We ran GGA-PBE on ordered Hf$_{0.75}$Ti$_{0.25}$O$_2$ (#121) (uniaxial strain ∥ [110]: -1.2%) and found that its hole effective mass (harmonic mean over directions) is 1.687 m_e, its ΔE vs. the undeformed cell is -0.054 meV atom⁻¹ and its σ$_{uniaxial}$ (tensile > 0) is 0.041 GPa.